Simulation summary

Nb5Si3C [P63/mcm] by r²SCAN -> net magnetic moment 0.0 μB per atom
Pd1 Tl1 [P6/mmm, No. 191] by PBEsol -> net magnetic moment 0.0 μB per atom
Ba1 K1 O4 V1 [Pnma, No. 62] by r²SCAN -> net magnetic moment 0.0 μB per atom
Li1 Pd2 Sc1 [Fm-3m, No. 225] by r²SCAN -> net magnetic moment 0.0 μB per atom
marcasite iron ditelluride [Pnnm, No. 58] by r2SCAN+rVV10 -> net magnetic moment 0.0 μB per atom
Ac1 Ba1 Tl2 [P4/mmm, No. 123] by r²SCAN -> net magnetic moment 0.0 μB per atom
Au1 Bi2 Ge1 Te5 [P2/m, No. 10] by r2SCAN+rVV10 -> net magnetic moment 0.0 μB per atom
CaTaN2 [Fd-3m] by r²SCAN -> net magnetic moment 0.0 μB per atom
Bi2 Pb4 Se1 [R-3m, No. 166] by vdW-DF-cx -> net magnetic moment 0.0 μB per atom
B1 Co1 Nb1 [Pnma, No. 62] by r²SCAN (remark: the magnetic order is undecided) -> net magnetic moment 0.1 μB per atom
As1 Pd1 Ra1 [P63/mmc, No. 194] by r²SCAN -> net magnetic moment 0.0 μB per atom
Pd5 Th1 [Cmmm, No. 65] by r²SCAN -> net magnetic moment 0.0 μB per atom